Calculated properties

crystal	system	theory	remark	quadrupole coupling C_Q of ¹¹⁵In [MHz]
amorphous InGaZnO₄ cooled from the melt at 270 K/ps	In atom (bonded to 6 O; 2.68 Å from the defect) at interstitial H (charge +1; as a hydroxyl; nearest metals Ga at 2.4 Å, Ga at 2.6 Å, In at 2.7 Å, In at 2.8 Å and Ga at 2.9 Å)	LAK on r2SCAN geometries	such values missed their lab check, which had only other elements; a learned potential made the glass	231